Crystal, Case, Theory, Remark, Result
amorphous organosilicate dielectric (SiCOH) averaging 0.33 methyl groups per silicon atom (simulated as Si30C10O55H30), "reaction Si-CH3 + HCl → Si-Cl + CH4 of one molecule with one Si-CH3 bond, bond with min. ETS among those tested", r2SCAN+rVV10, "barely checked against measurements; the glass is a bond-switching model; probably about 0.2 eV too low, to judge by coupled cluster on molecules", activation barrier (from the molecule's lowest state beside the bond) 1.95 eV
"W(110), with half a layer of O in threefold hollows (2×1)", "etch step HBr(g) → Br (on 3 W) + H (on 1 O) (HBr splitting its H-Br bond, starting over W and O), 1.13 nm² cell", r2SCAN+rVV10, not checked against measurements; no saddle was found, activation barrier (from the start of the path) 0.00 eV
a-WO3 with 4.1 OH/nm² (W native oxide model), "reaction O-H* + MoO2Br2 → O-MoO2Br* + HBr, 1.46 nm² supercell", ωB97M-V//r2SCAN+rVV10, r2SCAN+rVV10 missed its lab check on barriers; one patch of a glass that a learned potential made, activation barrier (from the adsorbed state) 0.83 eV; transition-state energy (relative to the separated reactants) 0.06 eV
amorphous HfO2 surface bearing 6.7 OH groups per nm², "reaction C2H5O* + H2O → EtOH + OH* at a full inhibitor layer of ethanol (bound by EtOH + OH* → C2H5O* + H2O; 5.9 per nm²), 1.19 nm² supercell", r2SCAN+rVV10, this method missed its lab check on layers' densities and losses; one patch of a glass that a learned potential made; the reference surface relaxed to a lower form, activation barrier (from the adsorbed state) 0.74 eV; transition-state energy (relative to the separated reactants) -0.39 eV; reaction energy (from the separated reactants to the adsorbed products) -0.52 eV; reaction energy (from the separated reactants to the separated products) 0.16 eV; desorption energy of the gaseous product 0.68 eV
otherwise H-terminated 4H-SiC(0001) with bilayer steps, "reaction SiCl4(g) → SiCl3* + Cl* (dissociative adsorption) at two neighbouring atoms of a step's edge (bare C and bare C), 2.62 nm² surface cell", HSE06-D3(BJ)//r2SCAN+rVV10, r2SCAN+rVV10 missed its lab check on barriers; a spin crossing wasn't calculated, activation barrier (from the adsorbed state) 1.45 eV; transition-state energy (relative to the separated reactants) 0.93 eV; reverse barrier 2.59 eV; overall barrier (largest rise from any state to a later one) 1.45 eV
"H-terminated Si(100)-(2×1), one H per dimer atom", "etch step (*Si)2(*SiH)SiH + HF(g) → (*Si)2(*SiH)SiF + H2(g) (HF replacing H), 1.18 nm² surface cell", RPBE//r2SCAN+rVV10, r2SCAN+rVV10 missed its lab check on barriers, "activation barrier (from the adsorbed state) 1.33 eV; transition-state energy (relative to the separated reactants) 1.37 eV; reverse barrier (from the adsorbed products) 2.20 eV; overall barrier (largest rise from any state to a later one, desorption included) 1.37 eV"
amorphous MoO3 with 4.1 OH per nm² (a model of molybdenum's native oxide), "reaction Hf(NMe2)4 → Hf(NMe2)3* + NMe2* (Hf(NMe2)4 = tetrakis(dimethylamido)hafnium) at a full inhibitor layer of ethanol (bound by EtOH + OH* → C2H5O* + H2O; 3.4 per nm²), less one molecule per cell,, 1.46 nm² cell", optB88-vdW//r2SCAN+rVV10, "not checked against measurements; a structure isn't fully relaxed; from a constrained structure, not a true saddle; one patch of a glass that a learned potential made", activation barrier (from the adsorbed state) 0.43 eV
amorphous InGaZnO4 surface bearing 6.9 OH groups per nm², "reaction C3H9OSi* + H* → C3H10OSi at a full inhibitor layer of (dimethylamino)trimethylsilane (bound by SiMe3(NMe2) + H* → SiC3H9* + C2H7N; 3.4 per nm²), 1.16 nm² supercell", optB88-vdW//r2SCAN+rVV10, r2SCAN+rVV10 missed its lab check on layers' densities and losses; one patch of a glass that a learned potential made; the saddle may be that of another motion; the slab has a lower form, activation barrier 1.33 eV
β-Si3N4(0001) with a mixed termination of 6.0 OH nm⁻² and 6.0 NH nm⁻², "etch step (*N)2(*NH)Si(OH) + HF(g) + HF(g) → (*N)2SiF(OH)···*NH2 + HF(g) (HF adding across the Si-N back bond (to *NH), with a second HF as the proton's relay), 1.50 nm² surface cell", RPBE//r2SCAN+rVV10, "r2SCAN+rVV10 missed its lab check on barriers; a higher saddle may lie on the way; the surface is metastable, as it has a lower form", "activation barrier (from the adsorbed state) 1.04 eV; transition-state energy (relative to the separated reactants) 0.56 eV; reverse barrier (from an intermediate) 0.89 eV; overall barrier (largest rise from any state to a later one, desorption included) 1.40 eV"
clean InN(10-10), "reaction Mg (adatom) + In (top layer) → Mg (top layer) + In (adatom) (an adatom's exchange into the top layer), 1.61 nm² cell", HSE06-D3(BJ)//r2SCAN+rVV10, not checked against measurements, activation barrier 0.82 eV; reverse barrier (from an intermediate) 1.80 eV
amorphous SiO2 surface bearing 4.1 OH groups per nm², "reaction OH* + CF3COOH → O2CCF3* + H2O, 1.45 nm² supercell", optB88-vdW//r2SCAN+rVV10, r2SCAN+rVV10 missed its lab check on barriers; one patch of a glass that a learned potential made; the slab has a lower form, activation barrier (from the adsorbed state) 1.17 eV; transition-state energy (relative to the separated reactants) 0.06 eV
H-terminated AlN(0001) apart from the reaction site, "reaction Mg(C5H5)2(g) + NH2* → NH(MgC5H5)* + C5H6(g) (exchange with a surface group; the two bonds swap partners) at a surface Al atom, fractional H surface coverage 0.75, Al-H at a neighbouring site, slab supercell with 1.00 nm² surface area per side", r2SCAN+rVV10, not checked against measurements; the surface rearranged as it relaxed, activation barrier (from an intermediate) 1.81 eV; transition-state energy (relative to the separated reactants) 0.30 eV; reverse barrier (from an intermediate) 1.49 eV
clean InP(001)-2×4 with mixed dimers, "reaction PH2C(CH3)3(g) → PHC(CH3)3* + H* (dissociative adsorption; PHC(CH3)3 goes to the In atom and H to the P atom) at the two atoms of one dimer (bare In and bare P), 2.77 nm² cell", rev-vdW-DF2//r2SCAN+rVV10, r2SCAN+rVV10 missed its lab check on barriers, activation barrier (from the adsorbed state) 1.09 eV; transition-state energy (relative to the separated reactants) 0.23 eV; reverse barrier 0.95 eV
amorphous TiO2 surface bearing 4.1 OH groups per nm², "reaction Hf(MeCp)2Me(OMe) → Hf(MeCp)2(OMe)* + Me* (Hf(MeCp)2Me(OMe) = methoxo(methyl)bis(methylcyclopentadienyl)hafnium), 1.46 nm² supercell", r2SCAN+rVV10, this method missed its lab check on barriers; a lower path may exist; one patch of a glass that a learned potential made; the saddle covers only part of the step, activation barrier (from the adsorbed state) 0.98 eV; transition-state energy (relative to the separated reactants) -0.65 eV
"(0001)-oriented α-Al2O3 with a hydroxylated surface, 15.3 bridge-bonded OH per nm²", "reaction O-MoCl4* + H2O → O-MoCl3(OH)* + HCl (co-reactant's ligand exchange; following O-H* + MoCl5 → O-MoCl4* + HCl; the grafted Mo is bonded to one O of the surface), 1.37 nm² surface cell", ωB97M-V//r2SCAN+rVV10, r2SCAN+rVV10 missed its lab check on barriers, "activation barrier (from the adsorbed state) 0.91 eV; transition-state energy (relative to the separated reactants) 0.19 eV; reverse barrier (from the adsorbed products) 0.38 eV; overall barrier (largest rise from any state to a later one, desorption included) 0.98 eV"
Si(001)-(2×1)-H surface in which the nearest equivalent top-layer site not bonded to the reaction site holds one Ge atom, "reaction H* + H* → H2(g) (recombinative desorption) at the two atoms of one dimer (Si-H and Si-H), 2.36 nm² surface cell", r2SCAN+rVV10, this method missed its lab check on barriers, activation barrier 2.68 eV; reverse barrier (from the adsorbed products) 0.51 eV
"hydroxylated monoclinic ZrO2(-111), with 2.3 terminal OH, 2.3 bridging OH and 2.3 H2O per nm²", "reaction O-H* + Hf(NEtMe)4 → O-Hf(NEtMe)3* + HNEtMe (first ligand exchange), 1.33 nm² surface cell", r2SCAN+rVV10, this method missed its lab check on barriers; a higher saddle may lie on the way; the saddle covers only a later part of the step, "activation barrier (from the start of the path) 0.18 eV; transition-state energy (relative to the separated reactants) -1.59 eV; reverse barrier (from the adsorbed products) 0.74 eV; overall barrier (largest rise from any state to a later one, desorption included) 0.57 eV"
clean (111) surface of copper, "reaction MeSH → CH3S* + H* (by C-H scission; MeSH = methanethiol), 0.88 nm² supercell", r2SCAN+rVV10, this method missed its lab check on barriers, activation barrier (from the adsorbed state) 1.44 eV; transition-state energy (relative to the separated reactants) 0.58 eV
Ge(111) with a monolayer of Cl (one on each outermost Ge atom), "etch step (*Ge)3GeCl + HF(g) → (*Ge)2GeClF + *GeH (HF breaking the Ge-Ge back bond), 1.25 nm² surface cell", r2SCAN+rVV10, this method missed its lab check on barriers, activation barrier (from the adsorbed state) 2.31 eV; transition-state energy (relative to the separated reactants) 2.15 eV; reverse barrier 1.24 eV
HfF4(100) surface, "ligand transfer F* + AlCl(CH3)2 → Cl* + AlF(CH3)2, which hands Cl to a top Hf atom (originally bonded to 6 F), 1.52 nm² surface cell", rev-vdW-DF2//r2SCAN+rVV10, r2SCAN+rVV10 missed its lab check on barriers; a higher saddle may lie on the way; a lower path may exist, "activation barrier (from the adsorbed state) 0.22 eV; transition-state energy (relative to the separated reactants) -1.23 eV; reverse barrier (from the adsorbed products) 0.20 eV; overall barrier (largest rise from any state to a later one, desorption included) 1.46 eV"
bare GaN(10-10) slab, "etch step PF3(g) → F (on 1 Ga) + PF2 (on 1 Ga and 1 N) (PF3 breaking its P-F bond), 0.99 nm² surface cell", HSE06-D3(BJ)//r2SCAN+rVV10, not checked against measurements; the path starts from an adduct; the saddle covers only a later part of the step, activation barrier (from the adsorbed state) 0.05 eV; transition-state energy (relative to the separated reactants) -0.69 eV; overall barrier (largest rise from any state to a later one) 0.05 eV
adsorbate-free TiN(100), "reaction HfCp(NMe2)3 → Hf(C5H5)(NMe2)2* + NMe2* (dissociative adsorption), 1.16 nm² surface cell", RPBE//r2SCAN+rVV10, r2SCAN+rVV10 missed its lab check on barriers; crowded by its periodic images; its electronic state is in doubt, activation barrier (from the adsorbed state) 0.67 eV; transition-state energy (relative to the separated reactants) 2.35 eV; reverse barrier 1.28 eV; overall barrier (largest rise from any state to a later one) 2.35 eV
Ru(0001) whose terrace holds 1.0 Cl atoms per nm², "etch step *RuCl + *Cl → RuCl2(g) (the Ru is an adatom, and takes Cl from the terrace), 1.01 nm² surface cell", RPBE//r2SCAN+rVV10, not checked against measurements; a higher saddle may lie on the way, activation barrier 0.79 eV; reverse barrier (from the adsorbed products) 0.44 eV
"amorphous SiBCN (hydrogen content 8 at.%, cell composition Si28B24N54C8H10)", "reaction Si-C + NH3 → Si-NH2 + H-C of one molecule with one Si-C bond, bond with min. ETS among those tested", rev-vdW-DF2 on r2SCAN+rVV10 geometries, "barely checked against measurements; the glass is a bond-switching model; this glass's gap and easiest reactions may be those of defects; probably about 0.2 eV too low, to judge by coupled cluster on molecules; the attacked bond doesn't fully break", activation barrier (from the molecule's lowest state beside the bond) 1.39 eV
"clean germanium-terminated silicon (001) surface, 2×1", "reaction Pb (adatom) + Ge (top layer) → Pb (top layer) + Ge (adatom) (an adatom's exchange into the top layer), 2.36 nm² surface cell", RPBE//r2SCAN+rVV10, not checked against measurements; a spin crossing wasn't calculated; a structure isn't fully relaxed; its electronic state is in doubt, activation barrier 1.28 eV; reverse barrier 0.52 eV
clean (100) surface of ZrN, "etch step Cl2(g) → 2 Cl (each on 1 Zr) (Cl2 breaking its Cl-Cl bond), 1.36 nm² surface cell", r2SCAN+rVV10, not checked against measurements; no saddle was found, activation barrier (from the start of the path) 0.00 eV